Simulation summary

Compound, Space group, Case, Functional, Remark, Result
Ag2 Bi1 Ga1 Se4, I-4, -, MACE-MPA-0 (machine-learned potential), -, enthalpy of formation -0.3 eV per atom
Cr1 Ir3, Pm-3m, -, r2SCAN, -, volume per atom 14 Å^3/atom
HfSnS4, I-4, -, LDA, doubtful: it relaxed to a cell whose proportions differ from the given one's by over 8%, electron effective mass m* 0.55 m₀
Ge1 Hf5 N8, R-3m, -, SevenNet-0 (machine-learned potential), -, volume per atom 13 Å^3/atom
K1 Nb1 S3, R-3, -, r2SCAN, -, volume per atom 26 Å^3/atom
Ag1 Cu1 Ti1, I4mm, -, HSE12s, -, net magnetic moment μ 0.3 μB per atom
Cl4 I2 Rb2 Se1, I4/m, -, HSE06, -, calculated Eg^dir 2.492 eV
CdHgZn2S4, Cm, +0.75% uniaxial strain along [010], HSE06, -, calculated Eg^dir 2.047 eV